C lattice diffusion in face-centred cubic Ir
functional: RPBE
remark: the same calculation in r2SCAN missed its lab check
activation enthalpy of diffusion, including any defect formation enthalpy: 1.49 eV

diffusive transport of zinc in the bulk of copper
functional: r2SCAN meta-GGA
remark: this method missed its lab check
activation enthalpy of diffusion, including any defect formation enthalpy: 1.91 eV

grain-boundary diffusion of Si in the fcc Rh Σ5 (001) twist boundary
functional: RPBE
remark: the same calculation in r2SCAN missed its lab check
diffusion activation energy along [310], including any defect formation: 1.58 eV
diffusion activation energy along [$\bar{1}$30], including any defect formation: 1.57 eV
activation energy in the easiest direction minus the bulk value: -1.04 eV
activation enthalpy of s·δ·D$_{gb}$ relative to volume diffusion, lowest-energy direction: -1.59 eV